r²SCAN gives a vanadium-on-titanium substitution in Zr2TiC3 in #139 (sublattice concentration 1/5) a unit-cell parameter a of 3.256 angstrom, a lattice constant c of 13.70 angstrom, a ⟨d_NN⟩ (dopant site, 6-fold coordination) of 2.231 angstrom and a relative change in mean atomic volume of -0.699 %.